Computed values

We ran r2SCAN on Ta2VRu5 (Pbam) and found that its electronic density of states at the Fermi level N(EF) is 0.35 per eV per atom.

We ran r2SCAN on CeNi4Si (Cmmm) and found that its electronic density of states at the Fermi level N(EF) is 0.79 per eV per atom.

When HfRu6Al5 (Immm) is calculated with r2SCAN, the electronic density of states at the Fermi level N(EF) is 0.78 per eV per atom.

We ran r2SCAN on La2NiIr2 (Immm) and found that its electronic density of states at the Fermi level N(EF) is 0.43 per eV per atom.

We ran r2SCAN on SrLaCu10 (Pmmm) and found that its electronic density of states at the Fermi level N(EF) is 0.47 per eV per atom.

When Sr2Zn5Si3 (P4mm) is calculated with r2SCAN, the electronic density of states at the Fermi level N(EF) is 0.25 per eV per atom.

When MgGa (Cmcm) is calculated with r2SCAN, the electronic density of states at the Fermi level N(EF) is 0.29 per eV per atom.

When Y6CoZn (I4/mmm) is calculated with r2SCAN, the electronic density of states at the Fermi level N(EF) is 0.86 per eV per atom.

We ran r2SCAN on La2Al3Ge (R-3m) and found that its electronic density of states at the Fermi level N(EF) is 0.47 per eV per atom.

We ran r2SCAN on Fe5Ge3 (C2/c) and found that its electronic density of states at the Fermi level N(EF) is 0.50 per eV per atom.

We ran r2SCAN+rVV10 on BaInGeF (P4/nmm) and found that its electronic density of states at the Fermi level N(EF) is 0.12 per eV per atom.

When LaMg2Pd9 (P4/mmm) is calculated with r2SCAN, the electronic density of states at the Fermi level N(EF) is 0.80 per eV per atom.

We ran r2SCAN on Sc2Pd2Ge3 (Cmcm) and found that its electronic density of states at the Fermi level N(EF) is 0.51 per eV per atom.

When La2Pd6Sb3 (P-62m) is calculated with r2SCAN, the electronic density of states at the Fermi level N(EF) is 0.35 per eV per atom.

We ran r2SCAN on Ca4AlSn3 (Pmm2) and found that its electronic density of states at the Fermi level N(EF) is 0.25 per eV per atom.

When RuIrSb6 (C2/m) is calculated with r2SCAN+rVV10, the electronic density of states at the Fermi level N(EF) is 0.62 per eV per atom.

We ran r2SCAN on Co3Ni2Ir2 (C2/m) and found that its electronic density of states at the Fermi level N(EF) is 0.91 per eV per atom.

We ran r2SCAN on Cu3CrS4 (I-42m) and found that its electronic density of states at the Fermi level N(EF) is 0.45 per eV per atom.

We ran r2SCAN on PdZr3S6 (R-3) and found that its electronic density of states at the Fermi level N(EF) is 0.12 per eV per atom.

When SrRh2InGe (P4/nmm) is calculated with r2SCAN, the electronic density of states at the Fermi level N(EF) is 0.40 per eV per atom.

When Ba3Fe2ScO8 (P2/c) is calculated with r2SCAN+U, the electronic density of states at the Fermi level N(EF) is 0.34 per eV per atom.

When Sr2LaAg2 (P4/mbm) is calculated with r2SCAN, the electronic density of states at the Fermi level N(EF) is 0.89 per eV per atom.

We ran r2SCAN on Cr2RhPt9 (P4/mmm) and found that its electronic density of states at the Fermi level N(EF) is 1.28 per eV per atom.

When Sc3CoRh2 (P-3m1) is calculated with r2SCAN, the electronic density of states at the Fermi level N(EF) is 0.28 per eV per atom.